At the r2SCAN with HSE06 band edges level, K_Ba in Ba2SrWO6 (space group C2/m) shows a zero phonon line (electron capture at charge 0) of 3.21 eV, a relaxation energy (electron capture at charge 0) of 1.50 eV, a mean phonon energy (electron capture at charge 0) of 50 meV, a lower bound on the Huang Rhys factor (electron capture at charge 0) of 30.3, a classical barrier to nonradiative capture (electron capture at charge 0) of 0.48 eV and an emission peak if radiative (electron capture at charge 0) of 1.71 eV. At the HSE06 level, the Si_Al–C_O complex in alpha-Al2O3 (space group R-3c) shows a binding energy (positive if they attract) (C_O(+2) + Si_Al(+1) → C_O–Si_Al(+3)) of -0.14 eV, a binding energy (positive if they attract) (C_O(+1) + Si_Al(+1) → C_O–Si_Al(+2)) of 0.45 eV, a binding energy (positive if they attract) (C_O(0) + Si_Al(+1) → C_O–Si_Al(+1)) of 0.81 eV, a binding energy (positive if they attract) (C_O(-1) + Si_Al(+1) → C_O–Si_Al(0)) of 1.47 eV, a binding energy (positive if they attract) (C_O(-2) + Si_Al(+1) → C_O–Si_Al(-1)) of 2.08 eV and a binding energy (positive if they attract) (C_O(-2) + Si_Al(-1) → C_O–Si_Al(-3)) of 1.06 eV. According to HSE06, the (11-1) surface of Na3BS3 (space group C2/c) (ending in S over Na, from the bulk band edges) has an electron affinity of 1.87 eV. At the r2SCAN level, a (100) slab of ordered Mg0.75Hg0.25S (space group Pmn2_1) (top layer Mg2S2, then MgHgS2 and, on the other side, top layer MgHgS2, then Mg2S2) shows a mean surface energy of 0.53 J/m², a filled surface states above valence top of 0.11 eV and a mean tensile surface stress averaged over directions of 0.1 N/m. According to r2SCAN with HSE06 band edges, W_Nb in Sc11Nb3O24 (space group P1) (Wyckoff position 1a (0.51, 0.32, 0.65)) (remark: further charges may be stable) has an emission width at 300 K (hole capture at charge 0) of 0.68 eV. According to r2SCAN, a (310) slab of Bi3O5 (space group C2/m) (top layer BiO, then Bi and, on the other side, top layer Bi, then 2 O) has a mean surface energy of 0.40 J/m² and a mean tensile surface stress averaged over directions of 0.8 N/m. At the r2SCAN level, the (010) surface of Sr2Bi2O2Se3 (space group C2/m) (ending in Se (out of Sr2Bi2O2Se3) over Sr2Bi2O2Se2 (out of Sr2Bi2O2Se3) and Sr2Bi2O2Se3) shows a surface energy of 0.55 J/m2. At the r2SCAN level, a (101) slab of ScPdGa (space group Pnma) (top layer Pd, then Sc2Ga) shows a surface energy of 1.31 J/m2. According to r2SCAN, a neutral Mg vacancy in Mg2GaPN4 (space group Pmn21) (Mg-rich) has a formation energy of 6.34 eV. At the r2SCAN level, an excess electron self-trapped as a small polaron in CaZrSi2O7 (space group C2) shows a trapping energy of 0.90 eV, a level below conduction band of 2.06 eV, a distortion energy of 1.16 eV and a hopping barrier of 0.32 eV. According to r2SCAN+rVV10, the (101) surface of La4GeSe3 (space group I4/mmm) (ending in half a plane of LaSe over LaSe and LaGe) has a work function of 2.44 eV. According to r2SCAN+rVV10 with HSE06 band edges, Ba on Rb's site in Cs2RbGe2Br7 (space group C2/m) (in equilibrium with the phases into which the crystal would decompose) has a formation energy with Fermi level at valence band top (charge +1) of 0.51 eV and a formation energy with Fermi level at valence band top (charge 0) of 2.27 eV. At the r2SCAN level, the V_O–As_Si complex in alpha-quartz SiO2 (space group P3_221) shows a transition level above valence band (0/-1) of 4.57 eV. According to HSE06, the (110) surface of GdY15O24 (space group C2) (ending in YO2 over O, from the bulk band edges) has an electron affinity of 0.30 eV. At the r2SCAN level, the (010) surface of Ba5In5O12 (space group P-1) (ending in half a plane of InO over BaO) shows a surface energy of 0.57 J/m2. According to r2SCAN, a (010) slab of Ag2MnCr2Se6 (space group C2/m) (top layer CrSe2, then Ag) has a work function of 5.17 eV. According to r2SCAN, the dilute limit of Au doping in NbP (space group I4_1md) (remark: it replaces Nb) has a heat of solution at saturation of 2.58 eV and a change of volume of 3.7 Å³ per solute atom. According to r2SCAN, a random alloy of Ir0.492Pt0.508 (space group Fm-3m) has a mixing energy of 66.0 meV/atom, an interaction parameter of 0.264 eV per shared site, a density of 21.81 g/cm³ and a volume above Vegard's law of 0.0 %. According to r2SCAN, the N_O–Al_Y complex in cubic Y2O3 (space group Ia-3) has a transition level above valence band (+4/+3) of 0.36 eV, a transition level above valence band (+3/+2) of 0.91 eV, a transition level above valence band (+2/0) of 1.41 eV and a transition level above valence band (0/-1) of 2.05 eV. According to r2SCAN+U, a (110) slab of AgFe(SO4)2 (space group C2/m) (top layer O, then S and O, from the bulk band edges) has an electron affinity of 7.46 eV. At the r2SCAN level, the (0001) surface of IrSb (space group P63/mmc) (ending in Ir over Sb) shows a work function of 4.57 eV. At the r2SCAN level, a (10-11) slab of Sm2Co5Ga2 (space group R-3m) (top layer Co, then Sm) shows a work function of 3.11 eV. According to r2SCAN, a (10-11) slab of Cu3Sn (space group P6_3/mmc) (top layer 2 Cu, then CuSn) has a tensile surface stress averaged over directions of 1.4 N/m. At the HSE06 level, a random solid solution of HfxZr1−xO2 (x = 0.9) (space group Pbca) shows a calculated band gap of 5.85 eV.